Calculated properties

surface reaction CCH$_2$CH$_2$CH(O)CHC(ads) + O(ads) → CCH$_2$CHCH(O)CHC(ads) + OH(ads) on Ru(0001) by optB88-vdW//rev-vdW-DF2 (remark: not checked against measurements) -> ΔE$_{rxn}$ (species adsorbed separately) 1.17 eV
the reaction MoO(acac)2(OH)* → MoO(acac)2* + OH* on Mo(321), acac: acetylacetonate by rev-vdW-DF2 (remark: this method puts whole depositions too far uphill) -> ΔE$_{rxn}$ (species adsorbed separately) -0.88 eV
methylated amorphous SiO$_2$ with 2.8 Si-CH$_3$/nm² and 1.4 OH/nm² (model of SiOCH), reaction [C5H7O2]* + MoO2Cl2 → Cl* + [C5H7O2]MoO2Cl* at a full inhibitor layer of acetylacetone (enol) (bound by Hacac + OH* → C5H7O2* + H2O; 0.7 per nm²), 1.45 nm² cell by HSE06-D3(BJ)//r2SCAN+rVV10 (remark: not checked against measurements; one patch of a glass that a learned potential made; the slab may have a lower form) -> ΔE$_{rxn}$ (separated reactants → adsorbed products) 0.74 eV
clean (110) surface of tungsten, reaction ZrCl4 → ZrCl3* + Cl* at a full inhibitor layer of aniline (bound by aniline → C6H6N* + ½ H2; 2.0 per nm²), 1.48 nm² cell by rev-vdW-DF2//r2SCAN+rVV10 (remark: not checked against measurements; other bonds change too; the reference layer relaxed to a lower form) -> ΔE$_{rxn}$ (separated reactants → adsorbed products) -2.02 eV